Computed values

Task: estimate the hybrid DFT (HSE06) result for Ti2Nb2Cr6CoNi [P2/m].
Answer: DOS within ~0.4 eV of EF 0.813 states/eV per atom

Task: estimate the hybrid DFT (HSE06) result for MnFeCo₃Ni₃ [C2/m].
Answer: DOS within ~0.4 eV of EF 0.236 states/eV per atom, degree of spin polarisation around EF -15.04 % and largest single-site spin moment (m_max) 3.757 μB